- am-InGaZnO<sub>4</sub>, O atom (bonded to 2 In, 1 Ga and 1 Zn; 3.11 Å from the defect) at an O vacancy holding two H (charge 0; as two H on metals; the missing O was bonded to 2 In, 1 Ga and 1 Zn; nearest metals Ga at 2.1 Å, In at 2.2 Å, Zn at 2.3 Å, In at 2.5 Å and Zn at 3.2 Å): r2SCAN (remark: not checked against measurements; a learned potential made the glass; with the core hole its sign may differ) initial-state chemical shift of the O 1s binding energy from its mean in the defect-free film -0.17 eV, O 1s binding energy shift in the initial-state approximation, relative to the same atom without the defect 0.18 eV